Task: estimate the r²SCAN+U result for V$_{2}$P$_{3}$O$_{12}$ [P2$_{1}$/c, #14].
Answer: vanadium 3d occupation number per atom 2.8, centroid of the occupied V 3d PDOS (E$_{VBM}$ = 0) -4.69 eV, phosphorus 3p occupation number per atom 1.0, centroid of the occupied P 3p PDOS (E$_{VBM}$ = 0) -6.29 eV, oxygen 2p occupation number per atom 4.9 and centroid of the occupied O 2p PDOS (E$_{VBM}$ = 0) -4.07 eV

Q: What does r²SCAN with spin–orbit coupling give for YLiSiO$_{4}$ [Pnma, #62]?
A: The E$_{g}$ (r2SCAN+SOC) is 5.56 eV.

Task: estimate the r²SCAN+rVV10 shifted to the HSE06 gap result for Dy$_{3}$SmTl$_{4}$S$_{8}$ [R$\bar{3}$m, #166] (remark: 4f levels left out).
Answer: computed excess of the optical onset over the energy gap 1.16 eV, energy at which direct absorption first reaches 10 per micrometre 3.73 eV, absorption coefficient at 589 nm from direct transitions 0.00 per μm and η$_{max}$ of an ideal 0.5 μm thick solar cell (direct transitions only) 2.0 %

Task: estimate the r²SCAN result for Hf$_{3}$GeN [Cmcm, #63].
Answer: stiffness matrix element C$_{44}$ 85.4 GPa, stiffness matrix element C$_{55}$ 134 GPa and stiffness matrix element C$_{66}$ 147 GPa

Q: What does r²SCAN with spin–orbit coupling give for C4H4AgN3O2 [Pca21]?
A: The spin splitting ΔE$_{VB}$ is 62 meV, the valence-band linear Rashba/Dresselhaus spin-splitting coefficient is 0.22 eV Å and the magnitude of the conduction-band spin splitting is 0.00 meV.

Task: estimate the r²SCAN result for Ni2HfSn [P63/mmc].
Answer: absorptive part ε$_{2}$ of the interband dielectric function averaged from 800 to 2500 nm 24

Q: What does r²SCAN give for Pd$_{2}$NpSi$_{2}$ [I4/mmm, #139]?
A: The cell volume per atom is 17.4 Å3/atom.

Task: estimate the r²SCAN result for AlZn$_{2}$Pd$_{4}$La [R$\bar{3}$m, #166].
Answer: Zn NQCC (absolute value) 10.5 MHz, highest-frequency Zn NQR line 3.15 MHz, principal EFG component V$_{zz}$ at the Al site 0.25 ×10²¹ V/m², (V$_{xx}$ − V$_{yy}$)/V$_{zz}$ at the Al site 0.00, Al NQCC (absolute value) 0.870 MHz and highest-frequency Al NQR line 0.261 MHz

Q: What does r²SCAN give for Ca5Ag2Ga [I4/mcm]?
A: The B$_{0}$ is 33 GPa.

Q: What does r²SCAN give for ZrSc$_{5}$N$_{4}$ [C2/m, #12]?
A: The enthalpy of formation is -1.71 eV per atom.

Q: What does r²SCAN+U give for Pt$_{2}$PdCoO$_{6}$ [Cmmm, #65]?
A: The bulk modulus divided by modulus of rigidity is 2.83, the longitudinal wave speed c$_{L}$ is 5.73 km/s, the S-wave velocity V$_{S}$ is 2.81 km/s, the average sound speed v$_{avg}$ is 3.15 km/s, the θ$_{D}$ is 420 K and the glass limit of κ$_{lat}$ is 1.3 W/m-K.

Task: estimate the r²SCAN result for Ir$_{2}$Mg$_{3}$Ca$_{4}$ [C2/m, #12].
Answer: iridium 5d occupation number per atom 8.9 and Ir 5d-band center vs. E$_{F}$ (occupied states) -1.95 eV

Task: estimate the r²SCAN result for Zn$_{3}$PdRh$_{2}$ [Cmmm, #65].
Answer: density of states at the Fermi energy 0.38 per eV per atom

Task: estimate the r²SCAN shifted to the HSE06 gap result for SrRuF6 [P-1].
Answer: static index of refraction (electronic only) 1.67, electronic contribution to the dielectric constant 2.79, index of refraction at 589 nm 1.70, zero-frequency electronic birefringence Δn(0) 0.074, optical anisotropy Δn (589 nm) 0.078 and energy at which direct absorption first reaches 1 per micrometre 2.62 eV

Task: estimate the r²SCAN+U result for CrCoCuF$_{6}$ [P$\bar{3}$1c, #163].
Answer: average Bader volume of Cu 12.0 Å³, average Bader volume of Co 9.4 Å³, average Bader volume of Cr 7.7 Å³ and average Bader volume of F 13.0 Å³

Q: What does HSE give for HfBe$_{2}$Ba$_{2}$O$_{6}$ [R$\bar{3}$m, #166]?
A: The computed min. direct gap is 6.31 eV, the computed band gap with SOC is 6.30 eV and the computed smallest direct gap including spin–orbit coupling (SOC) is 6.30 eV.